First-principles data

DFT-HSE06 run on Cu₀.₅Ag₀.₅InTe₂ (#122), random mixed crystal finished: calculated energy gap = 1.00 eV
r2SCAN+rVV10 run on titanium trisulphide (TiS₃) (#11) finished: calculated energy gap = 0.48 eV [measured: band gap 1.3 eV]
DFT-HSE06 run on CuIn0.5Al0.5Te2 (I-42d), random alloy finished: calculated energy gap = 1.56 eV
DFT-HSE06 run on InP₀.₈₈₉As₀.₁₁₁ (#216), random mixed crystal finished: calculated energy gap = 1.30 eV
DFT-r2SCAN run on orthorhombic copper(II) niobate finished: calculated energy gap = 1.41 eV [measured: CuNb2O6 (phase not stated): band gap 1.9 eV (powder, p-type, solution combustion synthesis, calcined at 600 C)]
r2SCAN+rVV10 run on Mg3ZnTe4 (P-43m) finished: calculated energy gap = 2.41 eV
DFT-r2SCAN run on Hf3ZrO8 (I-42m) finished: calculated energy gap = 5.04 eV
DFT-HSE06 run on Sr0.083Ca0.917Ta2O6 (Pnma), random alloy finished: calculated energy gap = 5.13 eV